First-principles data

(0001) CoPtF6 surface (space group R-3), a half-occupied layer of Co termination above 3 F / r²SCAN+U / filled surface-state level above Ev: 0.90 eV / half the trace of the surface stress tensor (tensile positive): -1.3 N/m
(11-1) Cs3NpO2Cl4 surface (space group C2/c), Cs2Cl termination above 2 Cl / r²SCAN+rVV10 / filled surface-state level above Ev: 0.10 eV / half the trace of the surface stress tensor (tensile positive): 0.0 N/m
(20-1) Y2CrO6 surface (space group C2/c), 2 O termination above O / r²SCAN / filled surface-state level above Ev: 0.36 eV / half the trace of the surface stress tensor (tensile positive): 2.6 N/m
(010) BaNbF7 surface (space group P21/m), F termination above F and BaNbF3 / r²SCAN / filled surface-state level above Ev: 0.26 eV / half the trace of the surface stress tensor (tensile positive): 0.8 N/m
(010) double perovskite Nd2CoMnO6 surface, O termination above O and Nd / r²SCAN+U (remark: 4f levels left out) / filled surface-state level above Ev: 0.25 eV / lowest empty surface level below the bottom of the conduction band: 0.53 eV / half the trace of the surface stress tensor (tensile positive): 0.8 N/m
(131) Na2PdO3 surface (space group C2/m), O termination above Na2PdO / r²SCAN / filled surface-state level above Ev: 0.36 eV / lowest empty surface level below the bottom of the conduction band: 0.57 eV / half the trace of the surface stress tensor (tensile positive): 0.8 N/m
(100) Cs2PdH4 surface (space group P42/mnm), H termination above Cs2PdH2 / r²SCAN+rVV10 / filled surface-state level above Ev: 0.29 eV / half the trace of the surface stress tensor (tensile positive): 0.1 N/m
(021) potassium erbium double sulfate surface (space group P21/c), K (out of KS) termination above O, O, K, O, S (out of KS) and S / r²SCAN (remark: 4f levels left out) / filled surface-state level above Ev: 0.96 eV / lowest empty surface level below the bottom of the conduction band: 0.47 eV / half the trace of the surface stress tensor (tensile positive): 0.5 N/m
(01-12) scandium sulfate surface (space group R-3c), O termination above SO2 / r²SCAN / filled surface-state level above Ev: 0.39 eV / lowest empty surface level below the bottom of the conduction band: 0.11 eV / half the trace of the surface stress tensor (tensile positive): 0.7 N/m
(130) Bi3GaS6 surface (space group Cmc21), S termination above BiS / r²SCAN+rVV10 / filled surface-state level above Ev: 0.14 eV / half the trace of the surface stress tensor (tensile positive): 0.2 N/m
TbRhO3 (space group Pnma), (001) surface, ending in 2 O over O / r²SCAN (remark: 4f levels left out) / filled surface-state level above Ev: 0.24 eV / lowest empty surface level below the bottom of the conduction band: 0.37 eV / half the trace of the surface stress tensor (tensile positive): 1.0 N/m
(10-12) SrBiTaO6 surface (space group P-31c), 2 O termination above O / r²SCAN / filled surface-state level above Ev: 0.40 eV / half the trace of the surface stress tensor (tensile positive): 0.7 N/m